Calculated properties

## trigonal ZnSnS<sub>2</sub> [P-3m1]
GGA-PBEsol results
density: 5.221 g/cm^3
average nearest-neighbor distance ⟨d<sub>NN</sub>⟩: 2.632 Å
unit-cell edge length a: 3.730 Å
unit cell dimension c: 6.553 Å
average of the 12 shortest interatomic distances from the Zn site: 3.064 Å

## tetragonal SnCuCoCr [P4/nmm]
GGA-PBEsol results
density: 8.949 g/cm^3
average nearest-neighbor distance ⟨d<sub>NN</sub>⟩: 2.574 Å
unit-cell edge length a: 4.067 Å
unit cell dimension c: 6.577 Å
average of the 8 shortest interatomic distances from the Sn site: 2.616 Å

## orthorhombic ordered MnPd<sub>2</sub>Si<sub>0.5</sub>Ge<sub>0.5</sub> [Amm2], spins alternating (010) planes
GGA-PBEsol results
density: 9.147 g/cm^3
average nearest-neighbor distance ⟨d<sub>NN</sub>⟩: 2.499 Å

## orthorhombic Co<sub>4</sub>FeMn<sub>3</sub> [Pmmm]
GGA-PBEsol results
density: 8.541 g/cm^3
average nearest-neighbor distance ⟨d<sub>NN</sub>⟩: 2.426 Å
unit-cell edge length a: 2.808 Å
b-axis lattice constant: 3.972 Å
unit cell dimension c: 7.956 Å
mean first-shell distance at the Co site: 2.578 Å

## cubic TiS<sub>2</sub> (titanium disulphide) [Pa-3]
r²SCAN+D3(BJ) results
density: 3.498 g/cm^3
average nearest-neighbor distance ⟨d<sub>NN</sub>⟩: 2.447 Å
unit-cell edge length a: 5.969 Å
closest interatomic contact involving titanium: 2.447 Å
experiment: TiS2 (P-3m1): density 3.22 g/cm³ (approximate)

## monoclinic Pt<sub>7</sub>Mn<sub>3</sub> [C2/m], spins alternating (010) planes
r²SCAN results
density: 16.95 g/cm^3
average nearest-neighbor distance ⟨d<sub>NN</sub>⟩: 2.738 Å

## hexagonal SnAlTi<sub>4</sub> [P-6m2]
r²SCAN results
density: 5.373 g/cm^3
average nearest-neighbor distance ⟨d<sub>NN</sub>⟩: 2.696 Å
unit-cell edge length a: 4.642 Å
unit cell dimension c: 5.585 Å
average of the 11 shortest interatomic distances from the Al site: 2.879 Å

## tetragonal Co<sub>3</sub>NiHf<sub>8</sub> [P4/mmm]
r²SCAN results
density: 12.93 g/cm^3
average nearest-neighbor distance ⟨d<sub>NN</sub>⟩: 2.754 Å
unit-cell edge length a: 3.168 Å
unit cell dimension c: 21.30 Å
average of the 12 shortest interatomic distances from the Co site: 2.895 Å

## rhombohedral Ga<sub>7</sub>Sb<sub>3</sub>As<sub>4</sub> [R3m]
r²SCAN results
density: 5.398 g/cm^3
average nearest-neighbor distance ⟨d<sub>NN</sub>⟩: 2.509 Å
unit-cell edge length a: 4.154 Å
unit cell dimension c: 71.20 Å
average of the 4 shortest interatomic distances from the Sb site: 2.602 Å

## orthorhombic PbCa<sub>3</sub>Se<sub>4</sub> [Imma]
HSE results
density: 4.912 g/cm^3
average nearest-neighbor distance ⟨d<sub>NN</sub>⟩: 2.975 Å
unit-cell edge length a: 6.017 Å
b-axis lattice constant: 6.019 Å
unit cell dimension c: 24.02 Å

## rhombohedral RhRbS<sub>2</sub> [R-3m]
GGA-PBEsol results
density: 5.140 g/cm^3
average nearest-neighbor distance ⟨d<sub>NN</sub>⟩: 2.592 Å
unit-cell edge length a: 3.697 Å
unit cell dimension c: 20.67 Å
average of the 6 shortest interatomic distances from the Rb site: 3.182 Å

## Fe6CoPt2Ru [P4mm]
GGA-PBEsol results
density: 12.08 g/cm^3
average nearest-neighbor distance ⟨d<sub>NN</sub>⟩: 2.510 Å
unit-cell edge length a: 2.706 Å
unit cell dimension c: 16.63 Å
average of the 13 shortest interatomic distances from the Ru site: 2.642 Å

## trigonal Mg<sub>2</sub>GeS<sub>4</sub> [P-3m1]
r²SCAN results
density: 2.895 g/cm^3
average nearest-neighbor distance ⟨d<sub>NN</sub>⟩: 2.318 Å
unit-cell edge length a: 7.397 Å
unit cell dimension c: 6.040 Å
average of the 4 shortest interatomic distances from the Ge site: 2.226 Å

## tetragonal GeNi<sub>6</sub>Ga [P4/mmm]
r²SCAN results
density: 9.285 g/cm^3
average nearest-neighbor distance ⟨d<sub>NN</sub>⟩: 2.496 Å
unit-cell edge length a: 3.536 Å
unit cell dimension c: 7.074 Å
average of the 12 shortest interatomic distances from the Ge site: 2.497 Å

## HgSnBi2 [P4/mmm]
r²SCAN results
density: 9.938 g/cm^3
average nearest-neighbor distance ⟨d<sub>NN</sub>⟩: 3.296 Å

## hexagonal CsYO<sub>2</sub> [P6<sub>3</sub>/mmc]
HSE results
density: 5.131 g/cm^3
average nearest-neighbor distance ⟨d<sub>NN</sub>⟩: 2.410 Å
unit-cell edge length a: 3.547 Å
unit cell dimension c: 15.08 Å
average of the 2 shortest interatomic distances from the Cs site: 2.678 Å

## cubic SnO<sub>2</sub> (tin(IV) oxide) [Fd-3m], -2.4% uniaxial strain along [110]
HSE results
density: 5.695 g/cm^3
average nearest-neighbor distance ⟨d<sub>NN</sub>⟩: 2.081 Å
shortest O–neighbor distance in the first coordination shell: 2.074 Å
maximum distance from O to its first-shell neighbors: 2.097 Å
average transverse strain: 0.554 %
experiment: unstrained SnO2 (tetragonal, hexagonal or orthorhombic): density 6.95 g/cm³

## SrPbH6 [R-3]
r²SCAN results
density: 5.254 g/cm^3
average nearest-neighbor distance ⟨d<sub>NN</sub>⟩: 2.024 Å
unit-cell edge length a: 6.986 Å
unit cell dimension c: 6.750 Å
mean first-shell distance at the H site: 1.945 Å

## trigonal CuHgBrI [P3m1]
r²SCAN results
density: 6.075 g/cm^3
average nearest-neighbor distance ⟨d<sub>NN</sub>⟩: 2.594 Å
unit-cell edge length a: 4.218 Å
unit cell dimension c: 8.353 Å
average of the 4 shortest interatomic distances from the Hg site: 3.092 Å

## orthorhombic Al<sub>4</sub>CuMnSc<sub>2</sub> [Amm2]
GGA-PBEsol results
density: 4.041 g/cm^3
average nearest-neighbor distance ⟨d<sub>NN</sub>⟩: 2.538 Å
unit-cell edge length a: 6.749 Å
b-axis lattice constant: 4.010 Å
unit cell dimension c: 9.604 Å
average of the 12 shortest interatomic distances from the Al site: 2.849 Å

## orthorhombic KPbBr<sub>3</sub> (potassium lead tribromide) [Pnma]
r²SCAN results
density: 4.798 g/cm^3
average nearest-neighbor distance ⟨d<sub>NN</sub>⟩: 3.083 Å
unit-cell edge length a: 8.560 Å
b-axis lattice constant: 4.535 Å
unit cell dimension c: 17.33 Å
average of the 9 shortest interatomic distances from the K site: 3.554 Å

## orthorhombic ordered In<sub>0.5</sub>Ga<sub>0.5</sub>Bi [Pmm2]
GGA-PBEsol results
density: 9.315 g/cm^3
average nearest-neighbor distance ⟨d<sub>NN</sub>⟩: 3.050 Å
unit-cell edge length a: 5.581 Å
b-axis lattice constant: 5.710 Å
unit cell dimension c: 3.370 Å
average of the 6 shortest interatomic distances from the Bi site: 3.164 Å

## tetragonal CoLaGe<sub>6</sub> [P4/mmm]
r²SCAN results
density: 6.825 g/cm^3
average nearest-neighbor distance ⟨d<sub>NN</sub>⟩: 2.637 Å
unit-cell edge length a: 4.233 Å
unit cell dimension c: 8.604 Å
mean first-shell distance at the Ge site: 2.754 Å

## Sr2Au2Bi [P4/mbm]
r²SCAN results
density: 9.015 g/cm^3
average nearest-neighbor distance ⟨d<sub>NN</sub>⟩: 3.022 Å
unit-cell edge length a: 8.203 Å
unit cell dimension c: 4.261 Å
closest interatomic contact involving gold: 2.757 Å